## a C vacancy with added H near the interface of nitrided SiO2 on the polar faces of 4H-SiC, 3.8 Å into the 4H-SiC from interface 1, the Si face, (0001), of 4H-SiC against nitrided SiO2
TASK results
remark: one site in one model; a metastable level in HSE06; the same calculation in HSE06 missed its lab check
+3/+2 CTL referenced to the 4H-SiC VBM: 0.45 eV
+2/+1 CTL referenced to the 4H-SiC VBM: 0.26 eV